Simulation summary

silicon-rich amorphous SiN:H containing 13 at.% hydrogen (modeled as Si$_{52}$N$_{56}$H$_{16}$), reaction Si-Si + NH3 → Si-NH2 + H-Si of one molecule with one Si-Si bond, at one 2.37 Å bond picked for a low product, with the attacked Si bonded to 3 N and 1 Si, and the leaving Si to 3 N and 1 Si at angles of 98°, 98° and 117° to the bond, in the product / r2SCAN+rVV10 (remark: the glass is a bond-switching model) / distance between the attacked and leaving Si atoms 4.27 Å / Si(attacked)–N(molecule) distance 1.71 Å / distance of the transferred hydrogen atom from the molecule's nitrogen atom 5.57 Å / leaving Si–transferred H separation 1.47 Å